Computed values

We ran PBEsol on a two-dimensional crystal of tungsten disulphide and found that its ionization energy is 5.73 eV.
We ran PBE on a sheet of HfNI (+2% biaxial strain in its plane) and found that its ionization energy is 5.35 eV.
When a two-dimensional crystal of GeSb₂Se₂Te₂ (isotropic in-plane strain of -0.75%) is calculated with RPBE (remark: doubtful), the ionization energy is 5.51 eV.
We ran HSE03 on a two-dimensional crystal of ZrPtS₂Se₂ and found that its ionization energy is 5.77 eV.
When a two-dimensional crystal of germanium phosphide (isotropic in-plane strain of +0.5%) is calculated with r2SCAN, the ionization energy is 5.89 eV.
We ran PBEsol on a two-dimensional crystal of Re₂MoS₅Se (remark: doubtful) and found that its ionization energy is 4.76 eV.
When a sheet of MoTe2 (+1% biaxial strain in its plane) is calculated with PBE, the ionization energy is 4.89 eV.
We ran r2SCAN on a sheet of Bi3SbTe6 (-1.2% biaxial strain in its plane) and found that its ionization energy is 5.25 eV.
When a sheet of ZrSn2S6 (on the lattice of TiSn2S6) is calculated with PBE, the ionization energy is 6.50 eV.
We ran PBE on a two-dimensional crystal of lead monoxide (+3% in-plane uniaxial strain perpendicular to the shortest lattice vector) and found that its ionization energy is 4.51 eV.
When a sheet of WMoS4 is calculated with PBEsol, the ionization energy is 5.89 eV.
We ran PBEsol on a two-dimensional crystal of Sn₃SO₆ and found that its ionization energy is 5.71 eV.
We ran r2SCAN on a two-dimensional crystal of boron antimonide and found that its ionization energy is 4.66 eV.
When a two-dimensional crystal of tin(IV) sulfide is calculated with PBE, the ionization energy is 6.31 eV.
We ran PBEsol on a two-dimensional crystal of CdSMoO₆ and found that its ionization energy is 8.76 eV.
When a two-dimensional crystal of ordered ScInSe₀.₅Te₂.₅ is calculated with PW91 (remark: doubtful), the ionization energy is 5.50 eV.